Na$_{2}$PtS$_{2}$ (Immm, No. 71) by PBEsol → formation enthalpy -0.87 eV atom⁻¹
Rh6NiCu (C2/m) by PBEsol → formation enthalpy 0.04 eV atom⁻¹
Ru$_{2}$Ta$_{2}$C$_{3}$ (C2/m, No. 12) by PBEsol → formation enthalpy -0.15 eV atom⁻¹
AgZnNbO$_{4}$ (I$\bar{4}$, No. 82) by r²SCAN → formation enthalpy -1.89 eV atom⁻¹
Y$_{3}$As$_{2}$Bi (P$\bar{3}$m1, No. 164), P3m1 ordered phase, 33% dissimilar pairs by MS-PBEl (remark: doubtful: it includes the strain energy of another functional's geometry) → formation enthalpy -1.41 eV atom⁻¹
Cs$_{2}$SrSnGeTe$_{4}$ (Cm, No. 8) by mBEEF (remark: doubtful: it includes the strain energy of another functional's geometry) → formation enthalpy -0.96 eV atom⁻¹
Zr2TiMo9 (Immm) by HSE06 → formation enthalpy -0.02 eV atom⁻¹
SrTiV2O8 (P-3m1) by PBEsol → formation enthalpy -2.80 eV atom⁻¹
Y$_{3}$Cu$_{2}$Au (P4/mmm, No. 123) by r²SCAN (remark: doubtful: it includes the strain energy of another functional's geometry) → formation enthalpy -0.47 eV atom⁻¹
MoC (P6$_{3}$/mmc, No. 194) by PBEsol → formation enthalpy -0.07 eV atom⁻¹ [experiment: MoC (phase not stated): formation enthalpy -2 kcal/mol (298 K)]
Hf$_{2}$TiTaO$_{8}$ (C2/m, No. 12) by vdW-DF2 (remark: doubtful: it includes the strain energy of another functional's geometry) → formation enthalpy -3.59 eV atom⁻¹
HfZr$_{2}$TiN$_{4}$ (C2, No. 5) by PBEsol → formation enthalpy -1.88 eV atom⁻¹